DFT results

When Cs3SeS2 (No. 189) is calculated with r²SCAN+rVV10, the ρ is 3.74 g cm⁻³, the E_compound − E_competing phases is 23 meV atom⁻¹ and the cohesion energy is 3.01 eV atom⁻¹.

When LuCu2Si2 (No. 139) is calculated with r²SCAN, the ρ is 7.92 g cm⁻³, the E_compound − E_competing phases is -77 meV atom⁻¹, the cohesion energy is 4.86 eV atom⁻¹ and the Fermi-level density of states is 0.19 per eV per atom.

We ran r²SCAN on Si3As4S12 (No. 195) and found that its ρ is 1.87 g cm⁻³, its E_compound − E_competing phases is 537 meV atom⁻¹ and its cohesion energy is 3.12 eV atom⁻¹.

We ran r²SCAN+rVV10 on RbCa(OH)3 (No. 1) and found that its ρ is 2.92 g cm⁻³ and its cohesion energy is 4.13 eV atom⁻¹.

We ran r²SCAN+rVV10 on Li5BO4 (No. 11) and found that its ρ is 2.41 g cm⁻³, its E_compound − E_competing phases is 65 meV atom⁻¹ and its cohesion energy is 4.83 eV atom⁻¹.

When Ba2BiCoO6 (No. 139) is calculated with r²SCAN+U, the ρ is 7.50 g cm⁻³ and the E_compound − E_competing phases is 15 meV atom⁻¹.

We ran r²SCAN+U on Na3Fe7O12 (No. 12) and found that its ρ is 4.49 g cm⁻³ and its E_compound − E_competing phases is 78 meV atom⁻¹.

When Fe2GeN3 (C2221) is calculated with r²SCAN, the ρ is 5.59 g cm⁻³ and the cohesion energy is 4.71 eV atom⁻¹.

We ran GGA-PBEsol on K3ScV2O8 (No. 164) and found that its ρ is 3.08 g cm⁻³.

We ran r²SCAN on La5Mg (No. 189) and found that its ρ is 5.72 g cm⁻³, its cohesion energy is 3.57 eV atom⁻¹ and its Fermi-level density of states is 1.47 per eV per atom.

We ran r²SCAN on TlLaF6 (No. 31) and found that its ρ is 7.01 g cm⁻³, its E_compound − E_competing phases is 15 meV atom⁻¹ and its cohesion energy is 4.65 eV atom⁻¹.

We ran r²SCAN+rVV10 on NbNS (No. 59) and found that its ρ is 4.45 g cm⁻³, its E_compound − E_competing phases is 69 meV atom⁻¹ and its cohesion energy is 5.94 eV atom⁻¹.

We ran r²SCAN+U on AgFe5O8 (No. 166) and found that its ρ is 5.47 g cm⁻³ and its E_compound − E_competing phases is 135 meV atom⁻¹.

We ran r²SCAN on BaZrB2O6 (No. 4) and found that its ρ is 5.15 g cm⁻³, its E_compound − E_competing phases is 86 meV atom⁻¹ and its cohesion energy is 6.81 eV atom⁻¹.

We ran r²SCAN+rVV10 on Mg3TeSe2 (Imm2) and found that its ρ is 3.51 g cm⁻³, its E_compound − E_competing phases is 27 meV atom⁻¹ and its cohesion energy is 3.52 eV atom⁻¹.

When Ag3FeCl6 (No. 163) is calculated with r²SCAN+rVV10, the ρ is 4.47 g cm⁻³, the E_compound − E_competing phases is 17 meV atom⁻¹ and the cohesion energy is 3.08 eV atom⁻¹.

Experiment gives MoC (phase not stated) a density of 8.5 g/cm³ (pycnometry). We ran r²SCAN on γ'-MoC (P63/mmc) and found that its ρ is 8.75 g cm⁻³, its E_compound − E_competing phases is 28 meV atom⁻¹, its cohesion energy is 6.75 eV atom⁻¹ and its Fermi-level density of states is 0.32 per eV per atom.

We ran r²SCAN on Ti2MoB4 (No. 25) and found that its ρ is 5.86 g cm⁻³, its E_compound − E_competing phases is 10 meV atom⁻¹, its cohesion energy is 6.64 eV atom⁻¹ and its Fermi-level density of states is 0.14 per eV per atom.

When CuVF4 (No. 109) is calculated with r²SCAN+rVV10, the ρ is 4.52 g cm⁻³, the E_compound − E_competing phases is 110 meV atom⁻¹, the cohesion energy is 4.66 eV atom⁻¹ and the Fermi-level density of states is 0.49 per eV per atom.

We ran r²SCAN on Cs2Zn3SnSb4 (No. 187) and found that its ρ is 4.33 g cm⁻³, its E_compound − E_competing phases is 152 meV atom⁻¹, its cohesion energy is 2.12 eV atom⁻¹ and its Fermi-level density of states is 0.30 per eV per atom.

We ran r²SCAN+U on Na2Fe(CO3)2 (No. 2) and found that its ρ is 3.15 g cm⁻³ and its E_compound − E_competing phases is 0 meV atom⁻¹.

When Heusler Ni2MnSn (Fm-3m) is calculated with r²SCAN+rVV10, the ρ is 8.97 g cm⁻³, the E_compound − E_competing phases is 0 meV atom⁻¹, the cohesion energy is 4.45 eV atom⁻¹ and the Fermi-level density of states is 0.49 per eV per atom.

We ran r²SCAN on CsGaO2 (No. 64) and found that its ρ is 5.06 g cm⁻³, its E_compound − E_competing phases is -134 meV atom⁻¹ and its cohesion energy is 4.30 eV atom⁻¹.

We ran r²SCAN on Hf2Al3C4 (R-3m) and found that its ρ is 7.64 g cm⁻³, its E_compound − E_competing phases is 16 meV atom⁻¹, its cohesion energy is 6.60 eV atom⁻¹ and its Fermi-level density of states is 0.09 per eV per atom.